First-principles data

DFT-PBEsol run on monoclinic AuO in No. 14, N_O, 1 in every 16 substituted (remark: doubtful: the moment doesn't fit the electron count, so bands are partly filled on this k-mesh) finished: total spin magnetic moment of the cell = 0.889 μ_B, largest local magnetic moment (spin contribution) = 0.468 μ_B
DFT-r2SCAN run on hexagonal Zn3PtSc3Si2 (10-10) in No. 189, t_film = 16.9 Å finished: density of states within about 0.2 eV of the Fermi energy = 0.348 states/eV per atom
DFT-PBEsol run on orthorhombic WSiGe in No. 38 (remark: doubtful: the cell and its end members may not have kept one structure) finished: mixing enthalpy with respect to Cmcm WSi2 and Cmcm WGe2 = 26.71 meV/atom
DFT-r2SCAN run on monoclinic Sn3GeO8 in No. 8 finished: lattice parameter a = 14.58 Å, b = 3.117 Å, unit-cell parameter c = 10.35 Å
optB88-vdW run on rhombohedral Hf7C3 in No. 166, Ta_Hf (site 4 of 4), 1 in every 28 substituted (remark: doubtful: it includes the strain energy of another functional's geometry) finished: substitution energy = 0.3 eV
DFT-HSE06 run on WMo3Se2Te6 in Cm, neutral Se-on-Te antisite (site 4 of 6), 24-atom cell, from the pure elements (remark: doubtful: it includes the strain energy of another functional's geometry) finished: defect formation energy = -0.6 eV
DFT (LDA) run on orthorhombic GaScMg (001) in No. 62, t_film = 12.4 Å finished: density of states within about 0.2 eV of the Fermi energy = 0.883 states/eV per atom
v2-sregTM run on TiHf2Se2Te4, Ti_Te^0 (next to 3 Hf) in a sheet, 27 atoms per supercell finished: density of states within about 0.4 eV of the Fermi energy = 0.572 states/eV per atom
DFT-HSE06 run on rhombohedral Ga4IrRu2Sr in No. 166, V_Ga^0 (4-fold site), pure-element reservoirs, 32-atom supercell (remark: doubtful: it includes the strain energy of another functional's geometry) finished: defect formation energy = 2.4 eV
BEEF-vdW run on monoclinic ZnMg3Ca (010) in No. 11, t_film = 6.4 Å (remark: doubtful) finished: density of states within about 0.2 eV of the Fermi energy = 0.570 states/eV per atom
DFT-r2SCAN run on SrMgGa4 in P-6m2, (11-20) surface, 4.4 Å film finished: surface energy per unit area = 0.8 J/m²
WC run on body-centered tetragonal Sn (101) in No. 139, t_film = 10.3 Å finished: WF = 4.2 eV [experimental value: Sn (γ): work function = 4.38 eV (outgassed surface, photoelectric threshold)]
r²SCAN+D4 run on monoclinic InBiSb2Se6 in No. 8, 2D form, layer count 2 (remark: doubtful) finished: ionization potential = 5.4 eV
vdW-DF2 run on hexagonal NiPdCo2 (11-20) in No. 187, t_film = 6.4 Å finished: WF = 4.6 eV
DFT-PBEsol run on Li2AgInCl6 in R3, Pb substituting for In, 1 in 4 finished: calculated largest spacing between adjacent energy levels near the Fermi level = 2.388 eV, calculated E_LUMO − E_HOMO = 0.000 eV
BEEF-vdW run on orthorhombic Ga8As3Sb5 in No. 38, Se_Sb (site 3 of 4), 1 in every 10 substituted (remark: doubtful) finished: substitution energy = -0.3 eV
PET-OMat-S (machine-learned potential) run on NbSe2 in P63/mmc, S substituting for Se (site 2 of 2), 1 in 32 (remark: doubtful: it includes the strain energy of another functional's geometry) finished: substitution energy = -0.2 eV
DFT-r2SCAN run on orthorhombic Cu8Ag8PO11 in No. 21 finished: lattice parameter a = 8.471 Å, b = 10.82 Å, unit-cell parameter c = 8.356 Å
DFT (LDA) run on Sn3Br2I4 in P-3m1, Sb substituting for Sn (next to 3 Br and 3 I), 1 in 12 (remark: doubtful: the moment doesn't fit the electron count, so bands are partly filled on this k-mesh) finished: total spin magnetic moment of the cell = 0.555 μ_B, largest local magnetic moment (spin contribution) = 0.128 μ_B
GW (G0W0@r²SCAN) run on orthorhombic SrO2 (110) in No. 71, t_film = 9.1 Å (remark: doubtful) finished: calculated minimum direct band gap = 5.747 eV
DFT-PBEsol run on monoclinic Ca5SrTe6 in No. 12, Se_Te (site 1 of 2), 1 in every 18 substituted finished: substitution energy = -0.6 eV
r²SCAN+SOC run on Hf4NbN5 in I4/m finished: density of states within about 0.4 eV of the Fermi energy = 0.255 states/eV per atom
DFT-HSE06 run on tetragonal Pd6VSb in No. 123, C_i^0, pure-element reservoirs, 32-atom supercell (remark: doubtful: it includes the strain energy of another functional's geometry) finished: defect formation energy = 2.7 eV
DFT-r2SCAN run on monoclinic Co2NiSe4 (010) in No. 12, t_film = 8.9 Å finished: calculated electronic band gap = 0.0 eV